{"compound": "Li2SbO(BO3)", "space_group": "Cc", "method": "r2SCAN, of the electrons alone, at long wavelengths", "refraction index": 1.660, "double refraction": 0.171}
{"compound": "AgCuGa2Se4", "space_group": "I-4, tetragonal", "method": "r2SCAN", "magnetic moment per atom [μB/atom]": 0.00}
{"compound": "Sr2NbO4", "space_group": "P4/mmm", "method": "r2SCAN+rVV10, from the Fermi surface", "mean plasma energy ħω_p [eV]": 3.19}
{"compound": "InLaO2", "space_group": "R-3m, rhombohedral", "method": "r2SCAN", "average volume per atom [Å³ per atom]": 19.2}